Crystal  Symmetry  System  Method  Remark  Result  measured
ordered In0.6Al0.4P0.4As0.6  Cm, monoclinic  neutral Al vacancy defect (VAl) (site 2 of 2), 30-atom cell, μi = μi(pure element)  PBEsol  doubtful  energy of formation 4.03 eV  -
B2 CoGa(110) surface  Pm-3m, cubic  12.2 Å thick layer  PBEsol  -  E_vac − EF 4.93 eV  -
Hf2ZrSe6  P-31m  sheet, 1 layer  PBE+D3(BJ)  -  EA 5.03 eV  -
TiCoGe  P-62m, hexagonal  -  r²SCAN  -  magnetic moment 0.19 μB per atom  -
Ge2SSe  Pmc21  sheet, 3 layers  LDA  -  hole effective mass (harmonic mean over directions) 0.421 m_0  -
TiTaAl4  Amm2  (010) surface, 7.9 Å film  PBE  -  density of states within about 0.2 eV of the Fermi energy 0.670 states/eV per atom  -
InSb-I(110) surface  -  13.8 Å thick layer  HSE06  -  EA 3.80 eV  electron affinity = 4.59 eV (single crystal, (110) face, photoelectric threshold minus gap)
ordered ZnSe0.5Te0.5(11-20) surface  P3m1, trigonal  4.1 Å thick layer  WC  -  EA 2.95 eV  -
In3AlGa2N6  P31m, trigonal  -  PBE  -  incompressibility 143 GPa  -
ordered Sn0.5Ge0.25Si0.25O2  Imm2, orthorhombic  Al incorporated on the Sn sublattice (AlSn) (site 1 of 2), site fraction 1/8  PBEsol  -  lattice parameter a 6.397 angstrom; b-axis lattice constant 6.438 angstrom; c 5.961 angstrom; avg. dopant–NN distance (6 neighbors) 1.921 angstrom; relative change in volume per atom -1.739 %  -
PtPdSi  I-4m2, tetragonal  -  SevenNet-l3i5 (machine-learned potential)  doubtful  GH 36.58 GPa; Young's modulus (Voigt–Reuss–Hill average) 103.6 GPa; C11 265.5 GPa; C12 175.8 GPa; C44 31.90 GPa; ν (Hill average) 0.416  -
ordered Na0.75Li0.25S  P-6m2, hexagonal  -  HSE06@PBE  -  calculated Eg (direct) 2.203 eV  -
ordered GeS0.25Se0.25Te0.5  Pm, monoclinic  free-standing 2D crystal, 1 ML  LDA  doubtful  cleaving energy 0.39 J/m^2  -
NiSi  Pmmn, orthorhombic  Pt incorporated on the Ni sublattice (PtNi), site fraction 1/16  r²SCAN  -  lattice parameter a 3.147 angstrom; b-axis lattice constant 3.147 angstrom; c 4.680 angstrom; avg. dopant–NN distance (10 neighbors) 2.555 angstrom; relative change in volume per atom 2.461 %  -
InGaP2  P3m1  -  r²SCAN  -  V/N 23.0 Å³/atom  -
hcp Ag  P63/mmc  neutral Ag interstitial, 36-atom cell, from the pure elements  PBEsol  -  energy of formation 3.73 eV  -
ZnSnAsSb(11-20) surface  R3m, rhombohedral  6.4 Å thick layer  rev-vdW-DF2  doubtful  density of states within about 0.2 eV of the Fermi energy 0.259 states/eV per atom  -
ordered Hf0.75Ti0.25N  I4/mmm, tetragonal  neutral Ti vacancy defect (VTi), 32-atom supercell  PBE  -  average nearest-neighbor outward relaxation at the defect site 0.091 angstrom; largest atomic shift in the host crystal 0.096 angstrom  -
ordered Sn0.25Si0.25Ge0.5(100) surface  Pmn21, orthorhombic  H-terminated 4.1 Å slab  r²SCAN  -  EA 2.92 eV  -
Janus SnSSe  P3m1  sheet, 3 layers  r²SCAN+rVV10  doubtful  EA 5.78 eV  -
ZrTiSe4  P2/m  -  PET-OMAD-S (machine-learned potential)  doubtful: it includes the strain energy of another functional's geometry  formation enthalpy -1.23 eV/atom  -
zinc-blende SnC  -  -  vdW-DF-cx  -  V/N 16.5 Å³/atom  -
ordered Mg0.25Cd0.25Zn0.5O(010) surface  Cm, monoclinic  6.8 Å thick layer  HSE06@PBE  -  ionization energy 7.23 eV  -
TiMo5  P4/mmm  -  PBE  -  density of states within about 0.4 eV of the Fermi energy 0.638 states/eV per atom  -